- Ag2Mg3(AsO4)3 (C2/c, #15): r2SCAN meta-GGA calculated direct gap E_g^dir 0.93 eV
- BiAl2BO6 (C2/c): HSE06 hybrid DFT calculated direct gap E_g^dir 4.68 eV, calculated E_g (with SOC) 4.13 eV, calculated E_g^dir (with SOC) 4.13 eV
- Ba3Cu2O4Cl2 (Pmma): HSE06 hybrid DFT calculated direct gap E_g^dir 3.25 eV
- CdPt3O6 (Cmmm, #65): HSE06 hybrid DFT calculated direct gap E_g^dir 1.21 eV, calculated E_g (with SOC) 1.11 eV, calculated E_g^dir (with SOC) 1.13 eV
- C15H18O2 (P-1): HSE06 hybrid DFT calculated direct gap E_g^dir 3.52 eV, calculated E_g (with SOC) 3.52 eV
- Cs2Pa3ReO12 (R-3m, #166): HSE06 hybrid DFT calculated direct gap E_g^dir 3.42 eV, calculated E_g (with SOC) 3.03 eV, calculated E_g^dir (with SOC) 3.07 eV
- HgCdTe2 (Cm, #8): GW (G0W0@r2SCAN) calculated direct gap E_g^dir 0.68 eV, spectral weight of the quasiparticle peak at the VBM 0.72, quasiparticle weight at the conduction band minimum 0.74, calculated E_g (with SOC) 0.44 eV, calculated E_g^dir (with SOC) 0.44 eV
- KHoZnSe3 (Cmcm, #63): HSE06 hybrid DFT (remark: 4f levels left out) calculated direct gap E_g^dir 3.07 eV
- NaSbBr2Cl4 (P42/m): HSE06 hybrid DFT calculated direct gap E_g^dir 2.84 eV, calculated E_g (with SOC) 2.74 eV, calculated E_g^dir (with SOC) 2.79 eV
- CeYS3 (Pnma, #62): HSE06 hybrid DFT calculated direct gap E_g^dir 1.57 eV
- Pb3CdCl8 (C222, #21): HSE06 hybrid DFT calculated direct gap E_g^dir 3.61 eV, calculated E_g (with SOC) 2.74 eV, calculated E_g^dir (with SOC) 2.75 eV
- Rb2PdBr4Cl2 (I4/mmm): r2SCAN+rVV10 calculated direct gap E_g^dir 0.63 eV
- RhSe6Cl3 (R-3c, #167): HSE06 hybrid DFT calculated direct gap E_g^dir 2.74 eV, calculated E_g (with SOC) 2.45 eV, calculated E_g^dir (with SOC) 2.54 eV
- AgCuHgI4 (P222, #16): HSE06 hybrid DFT calculated direct gap E_g^dir 1.68 eV, calculated E_g (with SOC) 1.44 eV, calculated E_g^dir (with SOC) 1.44 eV
- K2GeTe4 (P21/c, #14): HSE06 hybrid DFT calculated direct gap E_g^dir 1.84 eV, calculated E_g (with SOC) 1.65 eV, calculated E_g^dir (with SOC) 1.73 eV
- C11H22N2S4 (P21): r2SCAN+rVV10 calculated direct gap E_g^dir 3.22 eV